| Compound | Space group | Case | Functional | Incompressibility [GPa] |
|---|---|---|---|---|
| LuAuSnS3 (lutetium gold tin sulfide) | Cmcm, no. 63 | - | PET-OMat-S (machine-learned potential) | 43 |
| Mg-Pt-Pd-In compound Mg4Pt2PdIn | R-3m, no. 166 | cell parameters taken from Mg4Pt2PdAg | PET-OMat-S (machine-learned potential) | 110 |